Within PBEsol, rhombohedral Li₈PbO₆ (space group R3̄, rhombohedral) is found to have a ΔH_f of -1.8 eV atom⁻¹.

Within r2SCAN, tetragonal NaBiSn₂O₆ (space group P4mm, tetragonal) (external pressure of 4.5 GPa) is found to have a mean atomic volume of 13 A^3/atom.

Within GFN1-xTB (tight binding), orthorhombic SnSi₃CGe₃ (space group Pmm2, orthorhombic) is found to have a bulk elastic modulus of 86 GPa.

rhombohedral Al₆C₃P₂ (space group R3̄m, rhombohedral) was studied in PBE, where its ΔH_f equals -0.2 eV atom⁻¹.

rhombohedral In₄GaN₃As₂ (space group R3m, rhombohedral) was studied in LAK, where its mean atomic volume equals 20 A^3/atom.

Within PBE, rhombohedral Cs₂In₂Br₃F₃ (space group R3m, rhombohedral) (+3.6% equibiaxial strain in (0001), other strain components zero) is found to have a direction-averaged hole mass m_h (harmonic mean) of 1.317 m₀.

Within r2SCAN, orthorhombic ZnPtO₃ (space group Cmcm, orthorhombic) (external pressure of 4 GPa) is found to have an a of 3.032 angstrom, a cell length b of 9.465 angstrom, a c-axis lattice parameter of 7.037 angstrom, a ρ of 10.15 g/cc, a mean nearest-neighbor separation of 2.016 angstrom and a shortest Zn–neighbor distance in the first coordination shell of 2.028 angstrom.

Within r2SCAN+D3(BJ), In3Ga3S2Se4 (space group Cm) (-1% uniaxial strain along [100]) is found to have a direction-averaged hole mass m_h (harmonic mean) of 0.320 m₀, a total energy per atom referenced to zero strain of 0.290 meV per atom and a tension-positive uniaxial stress of -0.260 GPa.